Within r²SCAN on r²SCAN+rVV10 geometries, a surface Hf atom (bonded to 6 O, and to N of the adsorbate; 2.9 Å below the adsorbate-free surface's top heavy atom) beside intact adsorbed Mo(NMe2)4 on HfO2 (amorphous, 6.7 surface OH per nm²) (surface coverage 0.84 nm⁻²) (remark: one small patch, and a learned potential made the glass; a lower magnetic state wasn't used; at best metastable, as a reacted form is lower; less sure, as electrons probably drifted into a level that the hole pulls down) is found to have a Bader charge on Hf in the core-hole state, including the charge of the hole of 2.69 e.